Compound; Space group; Method; Density of states within about 0.2 eV of the Fermi level [states/eV per atom]
Al2 Ta5 Ti1; P-4m2; HSE; 0.993